DFT results

[MACE-MPA-0 (machine-learned potential)] Mo3PtSSe4Te3 in Pm (remark: doubtful: it includes the strain energy of another functional's geometry): energy of mixing from Mo4SSe4Te3 and Pt4SSe4Te3 in the Pm structure = 17.41 meV/atom